Simulation summary

We ran PET-OMat-S (machine-learned potential) on rhombohedral TiBiRu2O6 (R3) and found that its volume is 12 Å³ per atom.